We ran DFT (PBEsol) on CdHgZn6S8 (#156) and found that its enthalpy of formation is -0.69 eV atom⁻¹. We ran DFT (PBE) on double perovskite LiBa2ReO6 (#225) and found that its enthalpy of formation is -2.42 eV atom⁻¹. We ran SevenNet-0 (machine-learned potential) on WTaSiN (#25) (remark: doubtful: it relaxed to a cell whose proportions differ from the given one's by over 8%) and found that its enthalpy of formation is -0.26 eV atom⁻¹. We ran MACE-MPA-0 (machine-learned potential) on NbMo3S6Se2 (Pm) (remark: doubtful: it includes the strain energy of another functional's geometry) and found that its enthalpy of formation is -0.84 eV atom⁻¹. We ran DFT (PBEsol) on Y3Ga8 (#71) and found that its enthalpy of formation is -0.59 eV atom⁻¹. We ran AM05 on In5Ga2Sb7 (#160) (remark: doubtful: it includes the strain energy of another functional's geometry) and found that its enthalpy of formation is -0.10 eV atom⁻¹. We ran DFT (PBE) on Li2NbBiO6 (#146) and found that its enthalpy of formation is -1.86 eV atom⁻¹. We ran DFT (PBEsol) on RuCo3Si4 (#146) and found that its enthalpy of formation is -0.66 eV atom⁻¹. When TaWMo2Se8 (Pmm2) is calculated with PBE+D3(BJ), the enthalpy of formation is -0.67 eV atom⁻¹. When Ta5V3N8 (#42) is calculated with MACE-MPA-0 (machine-learned potential), the enthalpy of formation is -0.98 eV atom⁻¹. We ran rSCAN on PtNiGeSi (P4mm) (remark: doubtful: it includes the strain energy of another functional's geometry) and found that its enthalpy of formation is -0.31 eV atom⁻¹. When SbB2N3 (#8) is calculated with MACE-MPA-0 (machine-learned potential), the enthalpy of formation is -0.54 eV atom⁻¹. We ran DFT (LDA) on Zn5S3SeTe (#160) and found that its enthalpy of formation is -0.73 eV atom⁻¹. We ran MACE-MPA-0 (machine-learned potential) on Li2BeSiO4 (#7) and found that its enthalpy of formation is -2.76 eV atom⁻¹. When GaAlBi2 (#26) is calculated with DFT (r2SCAN), the enthalpy of formation is 0.00 eV atom⁻¹. When NbI4 (#124) is calculated with MACE-MPA-0 (machine-learned potential) (remark: doubtful: it relaxed to a cell whose proportions differ from the given one's by over 8%), the enthalpy of formation is -0.53 eV atom⁻¹. In the lab, NbI4 (Cmc21) shows a formation enthalpy of -260 kJ/mol, or -0.539 eV/atom. When Ge2InSb3Te4Se4 (#8) is calculated with PET-OMAD-S (machine-learned potential), the enthalpy of formation is -0.12 eV atom⁻¹. When BaSrRu2O6 (#44) is calculated with DFT (r2SCAN) (remark: doubtful: it includes the strain energy of another functional's geometry), the enthalpy of formation is -2.01 eV atom⁻¹. We ran optB88-vdW on Si4Ge3Sn (#156) and found that its enthalpy of formation is 0.10 eV atom⁻¹. We ran AM05 on MnFeNi6 (#123) (remark: doubtful: it includes the strain energy of another functional's geometry) and found that its enthalpy of formation is -0.05 eV atom⁻¹. We ran DFT (r2SCAN) on Na6Cl5Br (#65) (remark: doubtful: it includes the strain energy of another functional's geometry) and found that its enthalpy of formation is -2.05 eV atom⁻¹. We ran LAK on YNb (Cm) and found that its enthalpy of formation is 0.30 eV atom⁻¹. When TiCuAl2 (#123) is calculated with SevenNet-0 (machine-learned potential), the enthalpy of formation is -0.37 eV atom⁻¹. We ran DFT (PBEsol) on Ta2NbC3 (#12) (ordered, space group C2/m) (remark: doubtful: it includes the strain energy of another functional's geometry) and found that its enthalpy of formation is -0.63 eV atom⁻¹. We ran rev-vdW-DF2 on Ru2Cl3I3 (#38) and found that its enthalpy of formation is -0.54 eV atom⁻¹. We ran DFT (PBEsol) on GaAlNAs (#26) and found that its enthalpy of formation is -0.50 eV atom⁻¹. We ran DFT (r2SCAN) on Sn2GeAl5 (#156) and found that its enthalpy of formation is 0.21 eV atom⁻¹. We ran MACE-MPA-0 (machine-learned potential) on ScIn2Al3N6 (P3m1) and found that its enthalpy of formation is -0.87 eV atom⁻¹. When Pb8Se7Te (#12) is calculated with DFT (PBEsol), the enthalpy of formation is -0.51 eV atom⁻¹. When NbSeTe (#186) is calculated with DFT (LDA) (remark: doubtful: it includes the strain energy of another functional's geometry), the enthalpy of formation is -0.66 eV atom⁻¹. We ran DFT (LDA) on SbBiSeTe2 (R3m) and found that its enthalpy of formation is -0.22 eV atom⁻¹. When MoTi2C2Si (#187) is calculated with PET-OMat-S (machine-learned potential), the enthalpy of formation is -0.67 eV atom⁻¹.